DFT results

P42/nmc-phase Hf0.5Zr0.5O2 whose cation sites are 3.12% Ca and whose O sites are 1.56% vacant, the vacancies compensating the dopant (clamped to the polar phase's (111) plane at -2% biaxial strain, in its own lowest orientation, one quasi-random Zr16Hf15CaO63 cell) was studied in DFT (LDA) (remark: not checked against measurements; the tetragonal cell is distorted, and is tetragonal only on average), where its mean optical dielectric constant equals 5.30. Within DFT-HSE06, P42/nmc-phase ZrO2 whose cation sites are 12.5% Sb and whose O sites are 3.12% vacant, the vacancies compensating the dopant (stress-free, one quasi-random Zr28Sb4O62 cell) (remark: not checked against measurements; the tetragonal cell is distorted, and is tetragonal only on average) is found to have a mean optical dielectric constant of 4.87. Pca2₁ Hf0.5Zr0.5O2 with 3.12% Be on cation sites, compensated by vacancies on 1.56% of O sites (stress-free, one quasi-random Zr16Hf15BeO63 cell) was studied in DFT-r2SCAN (remark: not checked against measurements), where its mean optical dielectric constant equals 4.78. Hf0.5Zr0.5O2 in the polar orthorhombic Pca2_1 phase (stress-free, one quasi-random Hf16Zr16O64 cell) was studied in DFT-PBEsol (remark: not checked against measurements), where its mean optical dielectric constant equals 5.33. P42/nmc-phase ZrO2 whose cation sites are 6.25% Ag and whose O sites are 4.69% vacant, the vacancies compensating the dopant (stress-free, one quasi-random Zr30Ag2O61 cell) was studied in r²SCAN+rVV10 (remark: not checked against measurements), where its mean optical dielectric constant equals 5.05. Sc/Ta co-substituted HfO2 (monoclinic, P21/c) with cation fractions of 6.25% and 6.25%, respectively (stress-free, one quasi-random Hf28Sc2Ta2O64 cell) was studied in r²SCAN+rVV10 (remark: not checked against measurements), where its mean optical dielectric constant equals 4.65. polar orthorhombic (Pca21) ZrO2 with 12.5% Si on the cation sites, the dopants filling adjacent cation planes in turn, normal to the a axis (stress-free, Zr28Si4O64 cell) was studied in DFT-r2SCAN (remark: not checked against measurements), where its mean optical dielectric constant equals 4.88. Ce-substituted ZrO2 with the tetragonal P42/nmc structure and an Ce cation fraction of 12.5% (clamped to the polar phase's (001) plane at +2% biaxial strain, in its own lowest orientation, one quasi-random Zr28Ce4O64 cell) was studied in DFT-PBEsol (remark: not checked against measurements; the tetragonal cell is distorted, and is tetragonal only on average), where its mean optical dielectric constant equals 5.53. Within DFT (LDA), the tetragonal P42/nmc phase of HfO2 with 50% Zr on cation sites, the dopants filling neighbouring cation planes one after another, planes normal to the polar phase's c axis (stress-free, Hf16Zr16O64 cell) (remark: not checked against measurements) is found to have a mean optical dielectric constant of 5.41. Within DFT-PBEsol, tetragonal ZrO2 (P42/nmc) (clamped to the polar phase's (111) plane at 0% biaxial strain, in its own lowest orientation) (remark: not checked against measurements) is found to have a mean optical dielectric constant of 5.58. Within DFT-PBEsol, tetragonal (P42/nmc) ZrO2 with Gd on 6.25% of the cation sites, Ga on 6.25% of the cation sites and compensating vacancies on 3.12% of the O sites (stress-free, one quasi-random Zr28Gd2Ga2O62 cell) (remark: not checked against measurements) is found to have a mean optical dielectric constant of 5.42. tetragonal (P42/nmc) Hf0.5Zr0.5O2 with Ho on 6.25% of the cation sites and compensating vacancies on 1.56% of the O sites (stress-free, one quasi-random Hf15Zr15Ho2O63 cell) was studied in DFT (LDA) (remark: not checked against measurements), where its mean optical dielectric constant equals 5.35. Within DFT (LDA), polar orthorhombic (Pca21) ZrO2 with Si on 3.12% of the cation sites (stress-free, one quasi-random Zr31SiO64 cell) (remark: not checked against measurements) is found to have a mean optical dielectric constant of 5.45. lanthanum- and titanium-doped Pca2_1 Hf0.5Zr0.5O2 with the two dopants on 6.25% and 3.12% of the cation sites respectively and 1.56% of the O sites vacant for charge compensation (stress-free, one quasi-random Zr15Hf14La2TiO63 cell) was studied in DFT-r2SCAN (remark: not checked against measurements), where its mean optical dielectric constant equals 4.90. Within DFT-PBEsol, tetragonal (P42/nmc) HfO2 with Gd on 6.25% of the cation sites and compensating vacancies on 1.56% of the O sites (clamped to the polar phase's (111) plane at +3% biaxial strain, in its own lowest orientation, one quasi-random Hf30Gd2O63 cell) (remark: not checked against measurements; the tetragonal cell is distorted, and is tetragonal only on average) is found to have a mean optical dielectric constant of 5.03. Within r²SCAN+rVV10, monoclinic (P21/c) Hf0.5Zr0.5O2 with In on 3.12% of the cation sites and Ta on 3.12% of the cation sites (stress-free, one quasi-random Hf15Zr15InTaO64 cell) (remark: not checked against measurements) is found to have a mean optical dielectric constant of 4.76.